Crystal; Symmetry; Method; Cell volume per atom [Å^3/atom]
Rh2ZnAl; P4/mmm; DFT-r2SCAN; 13.2